Calculated properties

V5CrAl2 in I4/mmm by r2SCAN (remark: metallic, and in good metals electrons carry most of the heat) => bulk-to-shear modulus ratio 1.59, longitudinal sound velocity v_L 7.20 km s⁻¹, transverse wave speed c_T 4.21 km s⁻¹, Debye-averaged speed of sound 4.67 km s⁻¹, Θ_D 582 K, κ_L,min 1.5 W/m-K
La2Zn2Al3 in C2/m, monoclinic by r2SCAN (remark: metallic, and in good metals electrons carry most of the heat) => bulk-to-shear modulus ratio 1.46, longitudinal sound velocity v_L 4.74 km s⁻¹, transverse wave speed c_T 2.84 km s⁻¹, Debye-averaged speed of sound 3.14 km s⁻¹, Θ_D 334 K, κ_L,min 0.74 W/m-K